Computed values

* scheelite-type calcium selenate, V_{Ca}^0 defect, 24-atom supercell, referenced to the pure elements: MACE-MPA-0 (machine-learned potential) formation energy 10.62 eV